Computed values

compound  space group  system  functional  remark  result  measured
CoPtNi2Si4  Amm2  Amm2 atomic arrangement with 60% mixed pairs  GGA-PBEsol  doubtful: it relaxed to a cell whose proportions differ from the given one's by over 8%  electronic density of states near the Fermi level (within about 0.4 eV) 0.394 states/eV per atom; highest Gamma-point phonon wavenumber of the calculated cell 527.1 1/cm; total energy minus that of the I4mm configuration in which 100% of pairs are unlike -0.233 meV/atom  -
HfZrN2  C2/m  +1% biaxial strain parallel to (001), zero out-of-plane strain  r2SCAN meta-GGA  -  electronic density of states near the Fermi level (within about 0.4 eV) 0.309 states/eV per atom; strain energy E_s 4.413 meV/atom; average in-plane stress (σ_xx + σ_yy)/2 (tensile > 0) 6.192 GPa  -
InSb  Cmcm  at 1 GPa  AM05  -  electronic density of states near the Fermi level (within about 0.4 eV) 0.407 states/eV per atom  -
FeSn2  Fmmm  -  r2SCAN meta-GGA  -  electronic density of states near the Fermi level (within about 0.4 eV) 0.369 states/eV per atom; largest atomic spin magnetic moment 2.266 μB  FeSn2 (tetragonal, I4/mcm): ordered moment = 1.6 μB (for Fe, neutron diffraction)
Sc3Ni2Cu  P-3m1  -1.6% (0001) biaxial strain  r2SCAN meta-GGA  -  electronic density of states near the Fermi level (within about 0.4 eV) 0.651 states/eV per atom; strain energy E_s 4.988 meV/atom; average in-plane stress (σ_xx + σ_yy)/2 (tensile > 0) -3.087 GPa  -
Ga2AlN2P  P63mc  -  rSCAN  -  electronic density of states near the Fermi level (within about 0.4 eV) 0.052 states/eV per atom  -
VSn4Te10  P-3m1  -1% [11-20] uniaxial strain  r2SCAN+D3(BJ)  doubtful: it relaxed to a cell whose proportions differ from the given one's by over 8%  electronic density of states near the Fermi level (within about 0.4 eV) 0.464 states/eV per atom; spin polarization near the Fermi level 20.17 %; largest atomic spin magnetic moment 1.978 μB; strain energy E_s -1.782 meV/atom; stress along the uniaxial loading direction (positive for tension) -0.193 GPa  -
Fe2CoNi8  C2/m  -  GGA-PBEsol  -  electronic density of states near the Fermi level (within about 0.4 eV) 1.090 states/eV per atom; spin polarization near the Fermi level -50.03 %; largest atomic spin magnetic moment 2.666 μB  -
Ag5PdAl9  R3  +3.6% (10-10) biaxial strain  MS-B86bl  -  electronic density of states near the Fermi level (within about 0.4 eV) 0.296 states/eV per atom  -
NiPdIn2  Pmmm  Pmmm ordering  HSE12s  -  electronic density of states near the Fermi level (within about 0.4 eV) 0.285 states/eV per atom  -
Pt3ZrTeSe7  P3m1  at 1 GPa  r2SCAN+D3(BJ)  -  electronic density of states near the Fermi level (within about 0.4 eV) 0.261 states/eV per atom  -
W4BC  P2/c  +1.5% (100) biaxial strain  SCAN  -  electronic density of states near the Fermi level (within about 0.4 eV) 0.419 states/eV per atom  -
Sc3Ge4  Cmcm  -  r2SCAN meta-GGA  -  electronic density of states near the Fermi level (within about 0.4 eV) 0.327 states/eV per atom  -
Ru3Pd3Al5Ge  Cmm2  -  LAK  -  electronic density of states near the Fermi level (within about 0.4 eV) 0.206 states/eV per atom  -
CaSn2Cu3O6  P4mm  -  r2SCAN+D3(BJ)  -  electronic density of states near the Fermi level (within about 0.4 eV) 0.358 states/eV per atom  -
LaCu2O4  I41/a  -  PBEsol+SOC  -  electronic density of states near the Fermi level (within about 0.4 eV) 0.397 states/eV per atom; largest atomic spin magnetic moment 0.206 μB; maximum absolute local orbital moment 0.009 μB  -